## hexagonal K$_3$Cu$_2$SiAs$_3$ [P$\bar{6}$2m, No. 189]
r2SCAN+rVV10 results
volume: 24.3 Å³ per atom

## CaScAg2 [P4/mmm]
DFT (PBEsol) results
shear modulus: 25 GPa
Young's modulus: 66 GPa

## tetragonal ZnGa$_4$N$_5$ [I$\bar{4}$, No. 82]
r2SCAN, from the Fermi surface results
mean plasma frequency: 3.00 eV

## orthorhombic La$_2$SnTe$_7$ [Cmmm, No. 65]
vdW-DF-cx results
net moment: 0.00 μB per atom